Calculated properties

TiMoTe4, two-dimensional crystal by rev-vdW-DF2 (remark: doubtful) -> WF 5.1 eV
Ti2Sn2S7Se, sheet, +3.2% uniaxial strain along a shortest lattice vector by LDA (remark: doubtful) -> WF 6.3 eV
TaSnSe4, two-dimensional crystal, -1.5% uniaxial strain along the shortest lattice vector by PBEsol -> WF 5.3 eV
C, sheet by PBE (remark: doubtful) -> WF 4.2 eV
TiSSe, two-dimensional crystal by PBEsol -> WF 5.5 eV
GaSbTe3, two-dimensional crystal by r²SCAN -> WF 5.1 eV
NbSSe, sheet by r²SCAN (remark: doubtful) -> WF 5.9 eV
Pd2SeTe, two-dimensional crystal, using the Ni2SeTe cell parameters by HSE06 (remark: doubtful: this k-mesh is coarse for a metal) -> WF 5.2 eV
Zr3SnS8, sheet by vdW-DF-C09 -> WF 6.4 eV
NbW3Se6Te2, two-dimensional crystal by LDA (remark: doubtful) -> WF 5.0 eV
Hf3TiSe4Te4, two-dimensional crystal, using the Hf3ZrSe4Te4 cell parameters by LDA -> WF 5.1 eV
germanium diselenide (GeSe2), two-dimensional crystal by PBE -> WF 5.6 eV